HSE06 gives the (001) surface of rock-salt InSe (space group Fm-3m) (17.4 Å film) (remark: doubtful: it includes the strain energy of another functional's geometry) a surface energy of 0.2 J/m².
PET-OMat-S (machine-learned potential) predicts that the PtNi2 (001) surface (space group I4_1/amd, #141) (film thickness 22.0 Å) has a surface energy of 2.0 J/m².
PET-OMat-S (machine-learned potential) predicts that the Zr6IrCu5 (010) surface (space group Cmmm, #65) (film thickness 13.6 Å) (remark: doubtful: the cells may differ in a second way, such as a distortion that only some of them made, so their differences needn't come from the stated change) has a surface energy of 1.5 J/m².
r2SCAN predicts that the TiTaNbMo6 (100) surface (space group Fmm2, #42) (film thickness 9.1 Å) has a surface energy of 2.7 J/m².
HSE06 predicts that the TaPd3 (0001) surface (space group P6_3/mmc, #194) (film thickness 11.5 Å) (remark: doubtful: it includes the strain energy of another functional's geometry) has a surface energy of 1.8 J/m².
r2SCAN gives the NbRh5In4 (101) surface (space group P4/mmm, #123) (film thickness 11.9 Å) a surface energy of 1.8 J/m².
r2SCAN predicts that the LiUN2 (001) surface (space group I4_1/amd, #141) (film thickness 8.3 Å) (remark: doubtful: it includes the strain energy of another functional's geometry) has a surface energy of 0.9 J/m².
r²SCAN+SOC predicts that the Y5ZrN6 (010) surface (space group C2/m, #12) (film thickness 5.1 Å) (remark: doubtful: it includes the strain energy of another functional's geometry) has a surface energy of 2.5 J/m².
PBEsol gives the Hf2CrRh (110) surface (space group P4/mmm, #123) (film thickness 4.5 Å) a surface energy of 2.1 J/m².
LDA predicts that the In2PAs (100) surface (space group Pmn2_1, #31) (film thickness 4.2 Å) (remark: doubtful: it includes the strain energy of another functional's geometry) has a surface energy of 0.6 J/m².
Tersoff (force field) gives the Si3C (001) surface (space group Cmcm, #63) (film thickness 5.0 Å) (remark: doubtful: the cell isn't fully relaxed) a surface energy of 1.4 J/m².
PET-MAD-S 1.6 (machine-learned potential) predicts that the HfNbWC3 (11-20) surface (space group P3m1, #156) (film thickness 4.7 Å) has a surface energy of 3.4 J/m².
MACE-MPA-0 (machine-learned potential) predicts that the Mg2SeTe (110) surface (space group I-42d, #122) (film thickness 17.5 Å) has a surface energy of 0.4 J/m².
r2SCAN gives the Sr2AlGeAs (010) surface (space group P2_1/m, #11) (film thickness 12.8 Å) a surface energy of 0.8 J/m².
PBEsol gives the WRh3 (100) surface (space group Pmmn, #59) (film thickness 10.8 Å) a surface energy of 2.8 J/m².
LDA predicts that the NiCuZnAl (110) surface (space group F-43m, #216) (film thickness 8.2 Å) (remark: doubtful: it includes the strain energy of another functional's geometry) has a surface energy of 2.0 J/m².
r2SCAN predicts that the (100) surface of AgCu2Al (space group Pmmn) (6.4 Å film) has a surface energy of 1.3 J/m².
PBEsol gives the rocksalt TaC (001) surface (space group Fm-3m, #225) (film thickness 11.1 Å) a surface energy of 1.9 J/m². Measurements on TaC (phase not stated) find a mean surface energy of 1.29 J/m² (1373 K).
LDA predicts that the YScAgZn (110) surface (space group F-43m, #216) (film thickness 9.8 Å) (remark: doubtful: it includes the strain energy of another functional's geometry) has a surface energy of 1.3 J/m².
PBEsol gives the (111) surface of Mg2Sc6N (space group Fm-3m) (15.7 Å film) a surface energy of 1.3 J/m².
PET-OMAD-S (machine-learned potential) predicts that the (100) surface of Sr2PtZn (space group P21/m) (11.5 Å film) has a surface energy of 0.5 J/m².
HSE12+SOC predicts that the (010) surface of SrHOI (space group Pnma) (8.4 Å film) (remark: doubtful: it includes the strain energy of another functional's geometry) has a surface energy of 0.4 J/m².
vdW-DF-cx gives the TiNbMo2N4 (11-20) surface (space group P-6m2, #187) (film thickness 5.7 Å) (remark: doubtful: it includes the strain energy of another functional's geometry) a surface energy of 3.0 J/m².
r2SCAN gives the CdHg2SeTe2 (100) surface (space group Cmc2_1, #36) (film thickness 6.7 Å) a surface energy of 0.1 J/m².
PBEsol gives the CaGa3Al (100) surface (space group I4mm, #107) (film thickness 8.6 Å) a surface energy of 0.8 J/m².
r²SCAN+SOC gives the HgZn2Te3 (010) surface (space group Cc, #9) (film thickness 6.6 Å) (remark: doubtful: it includes the strain energy of another functional's geometry) a surface energy of 0.3 J/m².
LDA gives the Sc2Ni2Si (100) surface (space group Immm, #71) (film thickness 7.8 Å) (remark: doubtful: it includes the strain energy of another functional's geometry) a surface energy of 2.0 J/m².
PET-MAD-S 1.6 (machine-learned potential) gives the (110) surface of TaNbSi (space group Fmmm) (8.8 Å film) a surface energy of 2.7 J/m².
r2SCAN predicts that the YFeCrSi2 (100) surface (space group I-4m2, #119) (film thickness 5.8 Å) (remark: doubtful) has a surface energy of 2.0 J/m².
r²SCAN+rVV10 predicts that the (110) surface of Ti5NiGa4 (space group P4/mmm) (5.9 Å film) (remark: doubtful: it includes the strain energy of another functional's geometry) has a surface energy of 1.9 J/m².
HISS predicts that the ScZr5Zn4 (110) surface (space group P4/mmm, #123) (film thickness 9.2 Å) (remark: doubtful: it includes the strain energy of another functional's geometry) has a surface energy of 1.7 J/m².
PBEsol predicts that the GaAs (100) surface (space group P4_2/mnm, #136) (film thickness 10.4 Å) has a surface energy of 0.4 J/m². Experimentally, GaAs (zinc-blende, F-43m) has a surface energy of 0.86 J/m² ((110) face).